Sb_Ru in a-Ru46W28N26, mean value over the sites sampled by RPBE on r2SCAN geometries (remark: not checked against measurements; a learned potential made the glass; some hops end in hardly any well; only 1 site gave a value; sites were chosen for an easy hop of the host's atom) -> barrier to hop into a neighbouring Ru vacancy 0.17 eV, activation energy of the vacancy hop relative to Ru's own (barrier difference less binding) -1.51 eV
Ti_Ru in a-Ru72B28, mean value over the sites sampled by RPBE on r2SCAN geometries (remark: not checked against measurements; a learned potential made the glass; only 1 site gave a value; sites were chosen for an easy hop of the host's atom) -> barrier to hop into a neighbouring Ru vacancy 1.09 eV
In_Ru in a-Ru50Zr50, mean value over the sites sampled by PBEsol on r2SCAN geometries (remark: not checked against measurements; a learned potential made the glass; sites were chosen for an easy hop of the host's atom) -> barrier to hop into a neighbouring Ru vacancy 0.82 eV